Simulation summary

[HSE] Ge3SiO8 (P3_221, trigonal): theoretical band gap = 5.85 eV